Within r2SCAN+rVV10, a surface O atom (bonded to 2 Hf, and to C of the adsorbate; 0.8 Å below the adsorbate-free surface's top heavy atom) beside intact adsorbed HCHO on OH-terminated m-HfO2(-111) (terminal OH: 2.3 nm⁻², bridging OH: 2.3 nm⁻²) (surface coverage 0.76 nm⁻²) (remark: a bond of the surface opens) is found to have a shortest O–Hf bond length of 2.14 angstrom, a largest bond length d(O–Hf) of 2.18 angstrom and an interatomic distance of the O-C bond (substrate to adsorbate) of 1.45 angstrom.